formula  symmetry  system  functional  remark  result
Mg4Rh2Ag3  P-3m1  neutral Rh vacancy, 36-atom cell  HSE06  -  density of states within about 0.4 eV of the Fermi level 0.249 states/eV per atom
SmC3O6H3  R3m  neutral O interstitial, 26-atom cell  v2-sregTM  -  density of states within about 0.4 eV of the Fermi level 0.162 states/eV per atom; spin polarisation near the Fermi level 95.18 %; net spin moment of the cell 10 μB; largest spin moment on one atom 4.896 μB
Ta2Co  I4/mcm  -  r²SCAN  -  density of states within about 0.4 eV of the Fermi level 0.872 states/eV per atom
A15 Mo3Al  Pm-3n  arsenic incorporated on the molybdenum sublattice (As_{Mo}), sublattice concentration 1/24  HISS  -  density of states within about 0.4 eV of the Fermi level 0.352 states/eV per atom
TmNi4In  F-43m  neutral thulium-site vacancy (V_{Tm}), 24-site supercell  HSE06  doubtful  density of states within about 0.4 eV of the Fermi level 0.672 states/eV per atom; net spin moment of the cell 10.34 μB
RhCo5Ni2  Pmmn  neutral cobalt on the nickel site (Co_{Ni}), 32-site supercell  HSE06  doubtful: the cells may be in different spin or electronic states, so their differences needn't come from the stated change  density of states within about 0.4 eV of the Fermi level 0.282 states/eV per atom; spin polarisation near the Fermi level -27.03 %; net spin moment of the cell 50.39 μB; largest spin moment on one atom 2.202 μB
Sc5Hf3N8  R-3m  carbon incorporated on the nitrogen sublattice (C_{N}) (next to 2 Hf and 4 Sc), sublattice concentration 1/16  PBEsol  -  density of states within about 0.4 eV of the Fermi level 0.177 states/eV per atom
Ti2AlSn  P4/mmm  neutral interstitial carbon atom (C_{i}), 32-site supercell  r2SCAN-L  -  density of states within about 0.4 eV of the Fermi level 0.722 states/eV per atom
ScAgGa  P31m  neutral scandium on the gallium site (Sc_{Ga}), 27-site supercell  HSE12s  -  density of states within about 0.4 eV of the Fermi level 0.381 states/eV per atom
Ca2MgNi2  P4/mbm  neutral magnesium-site vacancy (V_{Mg}), 30-site supercell  r²SCAN  -  density of states within about 0.4 eV of the Fermi level 0.628 states/eV per atom
Y3CuAl3Si2  P31m  -  r2SCAN+SOC  -  density of states within about 0.4 eV of the Fermi level 0.390 states/eV per atom
SrLaIr2Ga2  P-3m1  platinum incorporated on the iridium sublattice (Pt_{Ir}), sublattice concentration 1/8  optB86b-vdW  -  density of states within about 0.4 eV of the Fermi level 0.590 states/eV per atom
Sc6PTe3Se2  C2/m  neutral Te-on-Se antisite, 36-atom cell  PBEsol  -  density of states within about 0.4 eV of the Fermi level 0.465 states/eV per atom
MgPtAl5  P4/mmm  zinc incorporated on the aluminum sublattice (Zn_{Al}) (11-fold site), sublattice concentration 1/20  r²SCAN  -  density of states within about 0.4 eV of the Fermi level 0.314 states/eV per atom
copper germanium selenide  P31m  aluminum incorporated on the germanium sublattice (Al_{Ge}), sublattice concentration 1/6  HISS  doubtful: the cell isn't fully relaxed  density of states within about 0.4 eV of the Fermi level 0.145 states/eV per atom
Mo3ReSe8  Imm2  phosphorus incorporated on the selenium sublattice (P_{Se}) (site 4 of 4), sublattice concentration 1/16  r²SCAN  -  density of states within about 0.4 eV of the Fermi level 0.192 states/eV per atom